Calculated properties

Within r²SCAN with HSE06 band edges, a substitutional Mn impurity at the In site in hexagonal indium mononitride (atoms exchanged with reservoirs of the pure elements) (remark: an unsure finite-size correction; not checked against measurements) is found to have a formation energy with Fermi level in mid gap of -1.28 eV and a most stable charge with Fermi level in mid gap of 2 e. Within r²SCAN+rVV10, the band of the bend of OH bonded to Ga (mixed with the bend of OH bonded to two Zn; the higher in wavenumber of 2 such; one mode per cell) at the reacting site before the step O-H* + O-AlMe2* → (O)2AlMe* + CH4 (earlier: AlMe3 monomer binds at O-H and loses Me as CH4) on amorphous InGaZnO4 surface carrying 6.9 × 10¹⁴ OH/cm² (cell area 1.2 nm²) (remark: such values missed their lab check in r2SCAN+rVV10; one small patch, and a learned potential made the glass; noisy force constants) is found to have a harmonic wavenumber of 934 cm-1 and a harmonic wavenumber with D in place of H of 690 cm-1. the gas-phase reaction Ru(C2H5)Cp(CO)2 + Si(NH2)4 → Ru(C2H5)(NH2)(CO)2 + Si(NH2)3(cyclo[CHCHCHCHCH]) (second reactant: a molecular model of an amino group; surface modeled: silicon nitride) was studied in transition-state theory with Eckart tunneling on PW6B95-D3(BJ)//ωB97X-D3(BJ) (remark: not checked against measurements; in ωB97M-V at 300 °C it's limited by the products' separation, so only an upper bound; another of the model's groups binds in the highest saddle, which may lie too low), where its log10 of the rate constant in cm³ molecule⁻¹ s⁻¹ (100 °C, high-pressure limit) equals -42.4, its log10 of the rate constant in cm³ molecule⁻¹ s⁻¹ (200 °C, high-pressure limit) equals -35.0, its log10 of the rate constant in cm³ molecule⁻¹ s⁻¹ (300 °C, high-pressure limit) equals -30.9 and its log10 of the rate constant in cm³ molecule⁻¹ s⁻¹ (400 °C, high-pressure limit) equals -28.7. Within r²SCAN on HSE06 geometries, Cr on Si's site in Si2N2O (Cmc21) (charge -2, spin 2, about C1 symmetry, nucleus: Si with 1 O at 1.58 Å and 3 N at 1.74 to 1.75 Å, 2.98 Å from the atom with the most spin) (remark: the isotropic part lacks core polarization) is found to have an isotropic ²⁹Si hyperfine coupling a of -4.87 MHz and an axial ²⁹Si hyperfine coupling b (A∥ = a + 2b) of -0.49 MHz. the reaction Co(CO)4* → Co(CO)3* + CO* on Co/Si-terminated CoSi(100) precovered with 13.7 Si per nm² (1.17 nm² cell) was studied in optB88-vdW//rev-vdW-DF2 (remark: the same calculation in rev-vdW-DF2 missed its lab check on clean surfaces' barriers; the saddle has no imaginary mode on a rigid slab; the surface itself rearranges), where its energy of the transition state relative to the gas-phase reactant equals -2.03 eV. the reaction AlH(dmap)* → AlH* + dmap* on Al/Cu-terminated θ-CuAl2(101) (dmap: 1-dimethylamino-2-propoxide) was studied in r²SCAN+rVV10//rev-vdW-DF2 (remark: this method puts whole depositions too far uphill), where its reaction energy (each species adsorbed separately) equals 0.70 eV. A substitutional P impurity at the S site in zinc-blende ZnS (N↑ − N↓ equivalent to 0 μB at q = +3 and 1 μB at q = +2) was studied in HSE06 hybrid DFT (remark: it has rearranged away from the named sites; one charge is never the lowest (negative U); one vibration describes it poorly; from an extrapolated curve; such values missed their lab check), where its Huang Rhys factor (charge +3, from the geometry of charge +2) equals 36. An unsupported (101) film with a thickness of 1.32 nm, made of Pt2Si (diplatinum silicide) (I4/mmm) (12 atomic planes, both surfaces ending in Pt 0.82 Å above the adjacent Si plane as cut) was studied in r2SCAN meta-GGA (remark: this method missed its lab check on elements' work functions), where its work function equals 4.92 eV. Within PBEsol on HSE06 geometries, a pair made of a substitutional N impurity at the O site and a substitutional Ti impurity at the In site in bixbyite diindium trioxide (charge +3, spin 1/2, on the In site with 6 O at a mean 2.19 Å, about C1 symmetry, nucleus: In with 5 O at 2.10 to 2.16 Å, 3.53 Å from the atom with the most spin) is found to have a quadrupole coupling eQVzz/h of ¹¹⁵In of 227 MHz and a net spin on the atom (in its Voronoi cell) of 0.005 electrons. SiH2I2* dissociation into SiHI2* and H* on Si-terminated Mo3Si(110) with 8.9 preadsorbed Cl atoms per nm² (surface cell area 1.35 nm²) was studied in harmonic transition-state theory on r²SCAN+rVV10//rev-vdW-DF2 (remark: the same calculation in rev-vdW-DF2 missed its lab check on clean surfaces' barriers; the barrier may be too high, as the path starts above the reactants' lowest state; the surface itself rearranges; the layer rearranges into a higher form than its reference, and a lower one may exist), where its log10 of the reaction probability per collision from the gas (300 °C, if the layer doesn't block it) equals -24.8. the elementary step HCHO* → HCO* + H* on the Rh(111) surface precovered by 2.5 Me-amd nm⁻² (1.57 nm² cell, Me-amd: N,N'-dimethylacetamidinate) was studied in harmonic transition-state theory on optB88-vdW//rev-vdW-DF2 (remark: the same calculation in rev-vdW-DF2 missed its lab check on clean surfaces' barriers; any barrier to entering the layer is left out), where its log10 of the reaction probability per collision from the gas (300 °C, if the layer doesn't block it) equals 0.0. Within TASK, S-decorated O vacancy near the interface of amorphous HfO2 on amorphous SiO2 (distance from interface 1 into the amorphous HfO2: 0.3 Å) (remark: one site in one model; the glass itself may hold the carrier; includes a wider rearrangement of the stack; the same calculation in HSE06 missed its lab check) is found to have a transition level above valence band of amorphous HfO2 (+2/0) of 0.89 eV. the gas-phase ligand exchange MoOF4 + TiCl4 → MoOClF3 + TiCl3F was studied in PBE0-D3(BJ)//ωB97X-D3(BJ) (remark: not checked against measurements; part of the path wasn't followed, so the barrier may be higher), where its transition-state enthalpy at 298 K (relative to the separated reactants, singlet path) equals 23.7 kJ/mol. Within B3LYP-D4/C-PCM, the first transition state in the aqueous cleavage of the Zr-O bond of Zr(OH)3-OZr(OH)3 (a cluster model of ZrO2) by HF2⁻ (2 further explicit waters, etchant at 1 mol/L, a path on which the metal first binds the new group; at this point: Zr-F forms) is found to have a Zr-O distance (bond to the leaving group) of 1.957 Å, a magnitude of the imaginary frequency of 100 cm-1, a Zr-F distance (forming bond) of 3.132 Å and an angle between the forming bond and the bond to the leaving group of 78 degrees. A substitutional Au impurity at the C site in 3C-carborundum (charge state +2, 1 unpaired electron, free-carrier scattering neglected) was studied in r²SCAN + T-matrix and Boltzmann transport (remark: this method missed its lab check on dopants that give free carriers; the defect's scattering is probably a little low; leaves out scattering by the defect's spin or reorientation; may not be converged in the phonon mesh; rough, as it's largely extrapolated to long waves; rough, as its electronic state depends on the k-points; its structure depends on the supercell's size), where its lattice thermal conductivity at 300 K (1e21 defects/cm³) equals 29.6 W/(m K). Within ωB97M-V/SMD//B3LYP-D4, the aqueous cleavage of the Si-O bond of Si(OH)3-OSi(OH)3 (a cluster model of SiO2) by H3PO4 (6 further explicit waters, etchant at 1 mol/L, associative path) (remark: this method missed its lab check) is found to have a gas-phase electronic part of the Gibbs energy barrier at 25 °C of -45.0 kJ/mol, a continuum solvation part of the Gibbs energy barrier at 25 °C of 32.5 kJ/mol, a zero-point part of the Gibbs energy barrier at 25 °C of 13.0 kJ/mol, a thermal enthalpy part of the Gibbs energy barrier at 25 °C of -8.8 kJ/mol and an entropic (-TΔS) part of the Gibbs energy barrier at 25 °C of 77.0 kJ/mol.